Calculated properties

1. intermetallic HfTi2 [No. 191]: r²SCAN position of the reflectivity dip 410 nm, dip reflectance 51 %